Relaxed structures from a DFT study of the aqueous cleavage of the Si-O bond of SiF-O at a corner of the cube Si8O12, whose other corners bear H (a cluster model of SiO2) by HF with H3O⁺; 3 further explicit waters, its parts already together

They can include metastable forms and fragments. Learned potentials proposed many of the starting structures.

The reactants' complex (2 F, 17 H, 16 O and 8 Si atoms, charge +1, singlet), relaxed in B3LYP-D4 in a continuum of water:
43
pbc="F F F"
F 0.446 3.514 -0.703
Si -0.226 2.08 -0.852
O -0.284 1.403 0.616
Si -0.764 0.119 1.515
O -2.346 -0.136 1.264
Si -3.678 -0.385 0.356
O -3.519 -1.81 -0.422
Si -2.576 -2.743 -1.373
O -1.096 -2.847 -0.696
Si 0.331 -2.23 -0.226
O 0.087 -1.197 1.03
O 0.999 -1.399 -1.458
Si 0.906 -0.244 -2.604
O -0.371 -0.542 -3.569
Si -1.981 -0.753 -3.73
O -2.438 -2.038 -2.837
O -2.746 0.577 -3.177
Si -3.106 1.622 -1.981
O -3.794 0.813 -0.745
O -1.712 2.293 -1.442
O 0.668 1.196 -1.86
F 3.204 1.962 0.233
O 3.844 -0.306 0.438
O 2.547 -1.243 2.597
O 2.05 2.79 2.344
O 2.33 1.036 4.027
H -0.492 0.379 2.923
H -4.868 -0.404 1.2
H -3.164 -4.072 -1.509
H 1.233 -3.292 0.209
H 2.138 -0.201 -3.384
H -2.315 -0.974 -5.134
H -4.001 2.667 -2.465
H 3.589 -0.83 -0.34
H 3.477 0.924 0.306
H 3.381 -0.715 1.221
H 1.551 0.975 4.604
H 1.655 -1.475 2.28
H 2.889 -2.036 3.041
H 2.504 2.474 1.497
H 1.104 2.894 2.135
H 2.398 0.158 3.562
H 2.149 1.995 3.107

The products' complex (2 F, 17 H, 16 O and 8 Si atoms, charge +1, singlet), relaxed in B3LYP-D4 in a continuum of water:
43
pbc="F F F"
F 0.515 -2.411 1.551
Si 0.048 -2.322 0.038
O -1.267 -1.423 -0.075
Si -2.38 -0.609 -0.964
O -2.014 -0.824 -2.536
Si -0.979 -0.709 -3.791
O -0.763 0.863 -4.162
Si -0.335 2.333 -3.594
O -1.278 2.699 -2.316
Si -1.705 2.472 -0.759
O -2.294 0.963 -0.578
O -0.394 2.652 0.186
Si 1.092 2.19 0.666
O 2.095 2.091 -0.615
Si 2.405 1.692 -2.162
O 1.223 2.279 -3.117
O 2.449 0.067 -2.296
Si 1.764 -1.398 -2.385
O 0.452 -1.357 -3.347
O 1.264 -1.831 -0.879
O 0.906 0.719 1.358
F -0.322 -3.824 -0.357
O 0.832 -1.37 4.54
O -2.975 -1.022 2.436
O -0.82 0.126 3.19
O 2.785 -0.495 2.691
H -3.714 -1.131 -0.685
H -1.511 -1.425 -4.946
H -0.502 3.334 -4.644
H -2.724 3.447 -0.379
H 1.634 3.184 1.598
H 3.693 2.249 -2.568
H 2.729 -2.375 -2.88
H 0.946 -1.128 5.474
H 0.637 -2.322 4.542
H -0.255 -0.494 3.761
H 2.222 -0.9 3.387
H -3.615 -1.07 3.165
H -2.839 -1.943 2.158
H -1.665 -0.366 2.873
H -0.238 0.379 2.398
H 1.69 0.248 1.788
H 3.206 -1.241 2.236

An intermediate (2 F, 17 H, 16 O and 8 Si atoms, charge +1, singlet), relaxed in B3LYP-D4 in a continuum of water:
43
pbc="F F F"
F 3.036 -0.504 -1.469
Si 1.514 -0.1 -1.027
O 0.24 -0.366 -2.054
Si -1.106 -1.268 -2.174
O -0.828 -2.864 -1.957
Si -0.602 -4.118 -0.94
O -1.572 -3.949 0.361
Si -2.062 -3.2 1.721
O -2.778 -1.789 1.318
Si -2.504 -0.401 0.499
O -2.187 -0.765 -1.055
O -1.216 0.341 1.158
Si 0.298 0.56 1.698
O 0.754 -0.701 2.619
Si 0.73 -2.308 2.912
O -0.778 -2.881 2.673
O 1.751 -3.074 1.888
Si 1.901 -2.989 0.251
O 0.953 -4.149 -0.43
O 1.296 -1.569 -0.189
O 1.282 0.808 0.394
F 1.801 1.417 -1.842
O -2.271 2.459 -1.341
O 0.036 3.259 -2.018
O 2.615 3.031 0.518
O 0.953 4.868 -0.127
H -1.68 -1.079 -3.506
H -0.912 -5.37 -1.626
H -3.013 -4.044 2.441
H -3.69 0.445 0.593
H 0.375 1.777 2.506
H 1.141 -2.557 4.291
H 3.296 -3.239 -0.114
H -2.675 1.865 -1.995
H -2.884 3.21 -1.271
H 2.951 3.129 1.429
H 1.349 5.706 -0.422
H 0.696 2.503 -1.971
H -0.907 2.91 -1.757
H 1.972 3.808 0.318
H 2.093 2.153 0.46
H 0.321 3.931 -1.328
H 0.312 5.102 0.567
